KAlSiO4 (I-4) by r2SCAN+D4 => theoretical electronic band gap 5.40 eV
LiRuF6 (No. 149), +2.4% biaxial strain in the (0001) plane by hybrid DFT (HSE06) => average volume per atom 12.9 A^3/atom
Pb4CdTe3Se2 (No. 12) by BEEF-vdW => ΔEf -0.45 eV/atom
Y2InC (No. 166) by SevenNet-l3i5 (machine-learned potential) => ΔEf -0.51 eV/atom
InGaAlAs3 (P3m1), -1.5% uniaxial strain along [0001] by hybrid DFT (HSE06) => theoretical electronic band gap 1.08 eV
Na2LiWO3F3 (No. 146) by DFT (r2SCAN) (remark: doubtful: the cell and its end members may not have kept one structure) => enthalpy of mixing ΔH_mix from the R3 end members Na3WO3F3 and Li3WO3F3 8.654 meV atom⁻¹
RuSi2 (No. 225) by AM05 => D(E) averaged from about 0.2 eV below to about 0.2 eV above EF 0.730 states/eV per atom, mean magnitude of the group velocity on the Fermi surface 5.692 10⁵ m/s
CaF2-type platinum dialuminide, -1.2% uniaxial strain along [111] by MS1 => D(E) averaged from about 0.2 eV below to about 0.2 eV above EF 0.384 states/eV per atom, mean magnitude of the group velocity on the Fermi surface 10.15 10⁵ m/s, energy relative to the unstrained structure 1.129 meV atom⁻¹, σ (uniaxial, tension positive) -1.702 GPa